Simulation summary

crystal & case & functional & remark & result \\
\hline
bare Ni(111) surface & ordered monolayer of the phosphonic acid C10H6F17O3P (R-PO(OH)2 → RPO3H* + ½ H2, R = 1H,1H,2H,2H-perfluorodecyl) & optB88-vdW on rev-vdW-DF2 geometries & this kind of calculation missed its lab check & grafting density σ with minimum energy per molecule (σ = 2.4, 2.75 or 3.21) 3.21 molecules/nm² \\
bare Ta(110) & ordered monolayer of the amine C18H39N (R-NH2 → RNH2*, R = octadecyl) & optB88-vdW on rev-vdW-DF2 geometries & this kind of calculation missed its lab check & grafting density σ with minimum energy per molecule (σ = 3.72, 4.35 or 5.21) 3.72 molecules/nm² \\
bare Ir(111) & ordered monolayer of the alkyne C8H6 (R-C≡CH → RCC* + ½ H2, R = phenyl) & optB88-vdW on rev-vdW-DF2 geometries & this kind of calculation missed its lab check & grafting density σ with minimum energy per molecule (σ = 3.93, 4.49 or 5.24) 3.93 molecules/nm² \\
clean RuAl(110) surface & ordered monolayer of the thiol C11H22S (R-SH → RS* + ½ H2, R = undec-10-enyl) & optB88-vdW on rev-vdW-DF2 geometries & this kind of calculation missed its lab check; r2SCAN+rVV10's magnetism here may be an artefact & grafting density σ with minimum energy per molecule (σ = 3.19, 3.99 or 5.32) 3.99 molecules/nm² \\